Task: estimate the r2SCAN result for the Ir_Ge defect in zinc-blende GeSi (F-43m, cubic).
Answer: iridium Bader net charge at a total defect charge of +1 -1.89 e, iridium Bader net charge at a total defect charge of 0 -2.07 e and iridium Bader net charge at a total defect charge of -1 -2.23 e

Q: What does harmonic transition-state theory on RPBE//rev-vdW-DF2 give for CHCH2OH* + O* -> CCH2OH* + OH* on Ru (0001)?
A: The log10 of the site-normalized forward rate constant in s⁻¹ at unit coverages, 200 °C is -0.9, the log10 of the site-normalized forward rate constant in s⁻¹ at unit coverages, 300 °C is 1.7, the log10 of the site-normalized forward rate constant in s⁻¹ at unit coverages, 400 °C is 3.5 and the base-10 logarithm of the per-site reverse rate constant in s⁻¹ at 300 °C and unit coverages is 3.0.

Q: What does rev-vdW-DF2 give for the band of the C-H stretch of CH3 bonded to N (2 modes per cell) at the reacting site before the step O-H* + O-SiMe2(NMe2)* → (O)2SiMe2* + HNMe2 (earlier: SiMe2(NMe2)2 binds at O-H and loses NMe2 as HNMe2) on amorphous SiO2 with 4.1 OH/nm² (in-plane cell area of 1.5 nm²) (remark: not checked against measurements; one small patch, and a learned potential made the glass)?
A: The infrared intensity per cell for polarization perpendicular to the surface is 6.4 km/mol.

Task: estimate the r2SCAN+rVV10 result for atomic O adsorbed on bare CoSi2(111), ending in a Si-Co-Si trilayer (coverage of 0.91 × 10¹⁴ cm⁻²) (remark: a bond of the surface opens).
Answer: sum of the net atomic Bader charges over the adsorbate -1.66 e, ΔΦ -0.30 eV and absolute Hirshfeld spin moment of the adsorbate 0.00 μ_B

Task: estimate the LAK on r2SCAN geometries result for an O atom (bonded to 3 In and 1 Zn; 2.70 Å from the defect) at an O vacancy holding one H (charge -1; as H on metal; the missing O was bonded to 1 In and 3 Zn; nearest metals In at 1.4 Å, Zn at 2.2 Å, Zn at 2.4 Å, Zn at 3.0 Å and In at 3.2 Å) in amorphous InGaZnO4 (remark: such values missed their lab check; a learned potential made the glass; metals trap two of the electrons, and in HSE06 such forms are almost never as stable as charge +1; includes a lasting rearrangement of the glass).
Answer: C_Q (e²qQ/h) of ¹⁷O 2.48 MHz

Q: What does ωB97M-V/C-PCM//B3LYP-D4 give for the aqueous Ge(GeH3)(SiH3)(OH)-SiH3 + OH⁻ reaction (Ge–Si cleavage, SiGe cluster model) (associative attack at 1 molar etchant, with 3 more water molecules included explicitly) (remark: this method missed its lab check; ωB97M-V's barriers for Ge and SiGe are far above those from measured etch rates)?
A: The Gibbs free energy barrier at 25 °C (largest rise from the reactants or any preceding minimum) is 86.1 kJ mol⁻¹ and the log10 k (Eyring, per bond, k in s⁻¹, 25 °C, 1 M etchant) is -2.3.

Task: estimate the harmonic transition-state theory on optB88-vdW//rev-vdW-DF2 result for the reaction Ta(N(CH3)2)5(NH)* → Ta(N(CH3)2)5* + NH* on N-terminated ε-TaN(10-11) (remark: the same calculation in rev-vdW-DF2 missed its lab check on barriers).
Answer: log10 of the forward rate constant in s⁻¹ at 200 °C 8.7, log10 of the forward rate constant in s⁻¹ at 300 °C 9.4, log10 of the forward rate constant in s⁻¹ at 400 °C 9.9 and base-10 logarithm of the per-site reverse rate constant in s⁻¹ at 300 °C and unit coverages 2.2

Q: What does r2SCAN+rVV10 give for the band of the O-H stretch of hydrogen-bonded OH bonded to two Hf (2 modes per cell) at the reacting site before the step O-H* + MoO2Cl2 → O-MoO2Cl* + HCl on hydroxylated monoclinic HfO2(-111) slab carrying 2.3 bridging and 2.3 terminal OH groups per square nanometer (in-plane cell area of 1.3 nm²) (remark: such values missed their lab check in r2SCAN+rVV10)?
A: The ω_harm (intensity-weighted mean) is 3110 cm^-1 and the ω_harm (D in place of H) is 2269 cm^-1.

Task: estimate the r2SCAN+rVV10 result for Ga on Sb's site in orthorhombic Sb2Se3 (Pnma) (on the 4c site with 5 Se neighbours at a mean 2.84 Å).
Answer: gallium Bader net charge at a total defect charge of 0 1.06 e and gallium Bader net charge at a total defect charge of -2 0.55 e

Q: What does r2SCAN+rVV10 give for initially bare Al(100), after adsorbing 6.3 F per nm² (1.27 nm² cell) (remark: a rebuilt layer, which a real surface needn't reach)?
A: The average Bader charge, before surface modification, on surface Al atoms that receive 1 added F is 0.00 e, the starting mean length of the surviving Al–Al back bonds at surface Al to which 1 added F will be bonded is 2.842 Å and the final mean length of surviving Al–Al back bonds at surface Al coordinated by 1 added F is 2.845 Å.

Task: estimate the r2SCAN-D4//ωB97X-D3(BJ) result for the gas-phase dissociative ionization e⁻ + Mo(NtBu)(NH2) → Mo(NtBu)⁺ + NH2 + 2 e⁻ (remark: not checked against measurements).
Answer: thermochemical threshold Eth(0 K) 9.81 eV

Task: estimate the r2SCAN+rVV10 on rescaled rev-vdW-DF2 geometries result for the C_Si defect 0.6 Å beneath the Ni-terminated (100) surface of δ-Ni2Si (axes chosen so that b < a < c) (remark: the same calculation in rev-vdW-DF2 missed its lab check on pure metals; the clean slab may be magnetic).
Answer: ΔE for host + CH4(g) → host with C in place of one Si + 2 H2(g) + Si(s) 3.78 eV

Q: What does LAK on r2SCAN geometries give for an In atom (bonded to 6 O at 2.09 to 2.33 Å) in a-InZnO (In:Zn = 2:1) (defect-free, melt-quenched sample 2) (remark: such values missed their lab check, which had only other elements; a learned potential made the glass)?
A: The ¹¹⁵In quadrupole coupling C_Q (eQV_zz/h) is -122 MHz.

Task: estimate the RPBE result for the Σ51 (117)[1-10] symmetric tilt grain boundary in bcc Mo (remark: the same calculation in r2SCAN missed its lab check).
Answer: EGB 1.895 J/m2

Task: estimate the r2SCAN+rVV10//rev-vdW-DF2 result for the reaction Ir(EtCp)(cod)(g) + Al(CH3CH(CH2)CH3)3(g) → IrAl(s) + cyclo[C(CCH2)CHCHCHCH](g) + 1/2 CH2CHCCH(g) + 6 CH3CCH(g) + 8 H2(g) (cod: 1,5-cyclooctadiene) (remark: this method missed its lab check, putting depositions too far uphill).
Answer: electronic reaction energy ΔEr 19.00 eV, Gibbs reaction energy at 200 °C, all gases at 1 bar each 6.78 eV, Gibbs reaction energy at 300 °C, all gases at 1 bar each 4.71 eV and Gibbs reaction energy at 400 °C, all gases at 1 bar each 2.63 eV

Task: estimate the HSE06-D3(BJ)//r2SCAN+rVV10 result for the etch step (*N)2SiF2 + HF(g) + NH3(g) → (*N)SiF3 + *NH + NH3(g) (HF breaking the Si-N back bond, with NH3 as the proton's relay; once the site has reacted with 1 HF) on amorphous Si3N4 with surface concentrations [F] = 4.3 nm⁻² and [NH] = 4.3 nm⁻² (cleavage of the 1.72 Å bond of the Si initially coordinated by F at 1.58 and 1.58 Å and N at 1.72 and 1.74 Å, cell area 1.16 nm²) (remark: one patch of a glass that a learned potential made; one site of one small amorphous model; the surface is metastable, as it has a lower form).
Answer: calculated energy gap Eg of the thin slab with its surface states prior to the reaction 5.04 eV, HOMO level of the slab before the etch step (E_vac = 0) -6.97 eV and lowest unoccupied orbital energy of the initial slab on the absolute vacuum scale -1.93 eV

Task: estimate the TASK result for a near-interface O vacancy with added NH, for a-Al2O3 on a-InGaZnO4 (at a depth of 0.4 Å in amorphous Al2O3 from interface 2) (remark: one site in one model; the passivant doesn't stay bonded at the defect; includes a wider rearrangement of the stack; an unsure charge correction; the same calculation in HSE06 missed its lab check).
Answer: ε(+4/+3) − E_VBM, a-InGaZnO4 0.97 eV and ε(+3/0) − E_VBM, a-InGaZnO4 0.69 eV

Q: What does r2SCAN give for an O atom (bonded to 4 In; 2.80 Å from the defect) at an O vacancy holding two H (charge 0; as two H on metals; the missing O was bonded to 2 In and 1 Ga; nearest metals Ga at 1.9 Å, In at 2.1 Å, In at 2.2 Å, Ga at 3.6 Å and In at 3.7 Å) in a-InGaO (In:Ga = 1:1) (remark: not checked against measurements; a learned potential made the glass; with the core hole its sign may differ)?
A: The initial-state O 1s core-level shift (CLS) from the mean O binding energy in the defect-free film is -0.23 eV and the initial-state contribution to the O 1s binding energy shift, referenced to the same atom with no defect present is 0.16 eV.

Task: estimate the r2SCAN result for a Ga atom (bonded to 5 O; 3.90 Å from the defect) at an O vacancy (charge 0; the missing O was bonded to 2 Ga; nearest metals Ga at 1.3 Å, Ga at 1.6 Å, Ga at 3.0 Å, Ga at 3.5 Å and Ga at 3.7 Å) in a-Ga2O3 (remark: not checked against measurements; a learned potential made the glass; includes a lasting rearrangement of the glass; with the core hole its sign may differ).
Answer: initial-state Ga 1s core-level shift (CLS) from the mean Ga binding energy in the defect-free film -0.45 eV and initial-state contribution to the Ga 1s binding energy shift, referenced to the same atom with no defect present -0.14 eV

Q: What does B2GP-PLYP-D3(BJ)//ωB97X-D3(BJ) give for the gas-phase dissociative electron attachment e⁻ + Ir(MeCp)(C2H4)2 → Ir(C2H4)2 + MeCp⁻ (remark: not checked against measurements)?
A: The thermochemical threshold Eth(0 K) is 2.40 eV.

Q: What does HISS + transition-state theory with r2SCAN prefactors give for H_i defect in amorphous In-Ga oxide, cation ratio In:Ga = 1:5 (avg. over sites) (remark: a learned potential made the glass; not checked against measurements)?
A: The order of magnitude (log10) of the per-second rate at which the proton moves to another O by its lowest-barrier hop at 100 °C, charge state +1 is 1.9, the order of magnitude (log10) of the per-second rate at which the proton moves to another O by its lowest-barrier hop at 250 °C, charge state +1 is 5.1 and the order of magnitude (log10) of the per-second rate at which the proton moves to another O by its lowest-barrier hop at 400 °C, charge state +1 is 6.8.

Task: estimate the r2SCAN on HSE06 geometries result for the B_Si–Pt_Si pair in Si (charge 0, spin 1/2, about C3v symmetry, nucleus: Si with 4 Si at 2.36 to 2.37 Å, 5.77 Å from the atom with the most spin, mean of 3 alike).
Answer: Voronoi spin population of the atom 0.011 electrons

Task: estimate the B3LYP-D4/C-PCM result for the aqueous cleavage of the Si-O bond of Si(CH3)3-OSi(CH3)2(OSi(CH3)3) by acid hydrolysis with H3O⁺ (extra explicit H2O: 3, etchant: 1 mol/L, pathway: direct, no adduct) (remark: this method missed its lab check; probably too high, as the hydronium must stay beside the bond).
Answer: free energy rise between the two structures that determine the ωB97M-V barrier (25 °C) 94.3 kJ mol⁻¹

Q: What does r2SCAN give for incorporated water (one molecule, as H2O or two hydroxyls) in amorphous In-Ga-Zn-O with [In]:[Ga]:[Zn] = 1:3:2 (Fermi level at the conduction band minimum, against water vapour) (remark: a learned potential made the glass; not checked against measurements, and a related check on crystals missed; without dispersion)?
A: The standard deviation over sites beside voids of the formation energy (charge 0, as two hydroxyls) is 0.28 eV and the standard deviation over sites beside voids of the formation energy (charge 0, as a whole molecule) is 0.20 eV.